ScLiGa2 in R-3m / GGA-PBEsol / DOS within ~0.2 eV of E_F 0.348 states/eV per atom / Fermi-surface average of v_F 5.285 10⁵ m/s / modulus of rigidity (Hill average) 41.73 GPa / Young's modulus (Voigt–Reuss–Hill average) 103.1 GPa / stiffness matrix element C11 129.3 GPa / stiffness matrix element C12 15.84 GPa
trigonal Hf₂TaS₂Se₄ in P3m1, No. 156 / rVV10 / DOS within ~0.2 eV of E_F 0.323 states/eV per atom
NiAuBi3 in P21/m / optB86b-vdW / DOS within ~0.2 eV of E_F 0.455 states/eV per atom
trigonal ZrVN in P3m1, No. 156 / LDA / DOS within ~0.2 eV of E_F 0.620 states/eV per atom / Fermi-surface average of v_F 2.047 10⁵ m/s
orthorhombic La₂Al₃Sn in Pmm2, No. 25 / r²SCAN / DOS within ~0.2 eV of E_F 0.369 states/eV per atom / orientationally averaged unscreened plasma frequency 3.397 eV / direction-averaged resistivity scaling figure of merit (ρ_0λ) 23.19 10⁻¹⁶ Ω m²
SnCuGe in F-43m / r²SCAN (remark: doubtful) / DOS within ~0.2 eV of E_F 0.486 states/eV per atom / Fermi-surface average of v_F 10.15 10⁵ m/s
orthorhombic W₂VSi₆ in Fmmm, No. 69 / r2SCAN+SOC / DOS within ~0.2 eV of E_F 0.296 states/eV per atom
PbP in R3m / rVV10 / DOS within ~0.2 eV of E_F 0.296 states/eV per atom / Fermi-surface average of v_F 5.072 10⁵ m/s
hexagonal YNi₃Cu₂ in P6/mmm, No. 191 / LDA / DOS within ~0.2 eV of E_F 0.638 states/eV per atom
cubic LiMoOsAl in F4̄3m, No. 216, (001) biaxial strain, ε_∥ = +2.4%, ε_⊥ = 0 / MS0 / DOS within ~0.2 eV of E_F 0.105 states/eV per atom / strain energy E_s 20.21 meV per atom / average of the two in-plane principal stresses (tension taken as positive) 9.559 GPa
A15 triniobium germanide in Pm3̄n, No. 223, ε = +3% along [001], all other strain components zero / WC / DOS within ~0.2 eV of E_F 1.292 states/eV per atom / applied uniaxial stress (σ > 0 for tension) 7.590 GPa
tetragonal In₂SbSe in P4/mmm, No. 123 / HSE / DOS within ~0.2 eV of E_F 0.295 states/eV per atom / modulus of rigidity (Hill average) 28.26 GPa / Young's modulus (Voigt–Reuss–Hill average) 72.87 GPa / stiffness matrix element C11 95.64 GPa / stiffness matrix element C12 53.49 GPa / stiffness matrix element C13 32.70 GPa
trigonal ZrV₂S₄Se₂ in P3̄m1, No. 164, -2.25% (0001) biaxial strain / LDA / DOS within ~0.2 eV of E_F 0.630 states/eV per atom / degree of spin polarisation around E_F 1.18 % / maximum site-projected spin moment 0.216 μ_B
MoS3 in Imma, -1% biaxial strain in the (001) plane / GGA-PBEsol / DOS within ~0.2 eV of E_F 0.695 states/eV per atom / strain energy E_s 1.904 meV per atom / average of the two in-plane principal stresses (tension taken as positive) -1.626 GPa
hexagonal YMoC₂ in P6₃/mmc, No. 194, lattice fixed to that of ScMoC₂ / HSE12+SOC / DOS within ~0.2 eV of E_F 0.298 states/eV per atom
Zr6Ga2Al in P-62m / LDA / DOS within ~0.2 eV of E_F 1.198 states/eV per atom
rhombohedral AuInO₂ in R3̄m, No. 166 / GGA-PBEsol / DOS within ~0.2 eV of E_F 0.172 states/eV per atom / Fermi-surface average of v_F 1.918 10⁵ m/s / modulus of rigidity (Hill average) 34.38 GPa / Young's modulus (Voigt–Reuss–Hill average) 95.09 GPa / stiffness matrix element C11 172.3 GPa / stiffness matrix element C12 81.15 GPa
beta-gold monoselenide in C2/m, No. 12, [001] axis strained uniaxially by +0.5% / rVV10 / DOS within ~0.2 eV of E_F 0.130 states/eV per atom / strain energy E_s 0.065 meV per atom / applied uniaxial stress (σ > 0 for tension) 0.134 GPa
AuAg2 in C2/m, -2.25% biaxial strain in the (001) plane / LDA / DOS within ~0.2 eV of E_F 0.264 states/eV per atom
In3AuAs4 in I-42m / rev-vdW-DF2 / DOS within ~0.2 eV of E_F 0.512 states/eV per atom
triclinic Cd₂SnPbGe₂P₂As₂ in P1, No. 1, +0.8% (100) biaxial strain / GGA-PBEsol / DOS within ~0.2 eV of E_F 0.133 states/eV per atom / strain energy E_s 0.811 meV per atom / average of the two in-plane principal stresses (tension taken as positive) 0.669 GPa
rhombohedral Ga₄NP₂As in R3m, No. 160, 6 GPa / r²SCAN / DOS within ~0.2 eV of E_F 0.041 states/eV per atom
Y2PtAu in P4/mmm, on the lattice of Ca2PtAu / SCAN (remark: doubtful) / DOS within ~0.2 eV of E_F 0.619 states/eV per atom / Fermi-surface average of v_F 6.216 10⁵ m/s
orthorhombic WAu₅ in Cmmm, No. 65 / LDA / DOS within ~0.2 eV of E_F 0.832 states/eV per atom
hexagonal Mo₄InGeC₂ in P6̄m2, No. 187 / GGA-PBEsol / DOS within ~0.2 eV of E_F 0.518 states/eV per atom / modulus of rigidity (Hill average) 95.56 GPa / Young's modulus (Voigt–Reuss–Hill average) 248.6 GPa / stiffness matrix element C11 317.9 GPa / stiffness matrix element C12 126.2 GPa / stiffness matrix element C13 165.4 GPa
tetragonal TiCu₂Pt₂ in I4/mmm, No. 139 / WC / DOS within ~0.2 eV of E_F 0.660 states/eV per atom
cubic Fe₃PdP in Pm3̄m, No. 221 / SCAN / DOS within ~0.2 eV of E_F 1.109 states/eV per atom / degree of spin polarisation around E_F -69.50 % / maximum site-projected spin moment 2.821 μ_B
trigonal Ni₂In₂Sb in P3̄m1, No. 164, lattice fixed to that of Au₂In₂Sb / HSE / DOS within ~0.2 eV of E_F 0.443 states/eV per atom
tetragonal Fe₂RuZn₃ in P4/mmm, No. 123 / GGA-PBEsol / DOS within ~0.2 eV of E_F 0.715 states/eV per atom / degree of spin polarisation around E_F -48.90 % / stiffness matrix element C11 156.0 GPa / stiffness matrix element C12 175.8 GPa / stiffness matrix element C13 142.2 GPa / stiffness matrix element C33 257.2 GPa
trigonal Ru₂Al₃ in P3̄m1, No. 164 / r²SCAN / DOS within ~0.2 eV of E_F 0.348 states/eV per atom / orientationally averaged unscreened plasma frequency 3.851 eV / ω_p (basal plane) 4.154 eV / direction-averaged resistivity scaling figure of merit (ρ_0λ) 19.73 10⁻¹⁶ Ω m² / ρλ figure of merit for basal-plane transport 17.51 10⁻¹⁶ Ω m² / ρλ product along [001] 26.43 10⁻¹⁶ Ω m²
tetragonal Hf₅Pd in P4/mmm, No. 123 / r2SCAN-L / DOS within ~0.2 eV of E_F 1.036 states/eV per atom
Zr2ZnAl in P4/mmm / optB86b-vdW / DOS within ~0.2 eV of E_F 0.833 states/eV per atom / Fermi-surface average of v_F 3.290 10⁵ m/s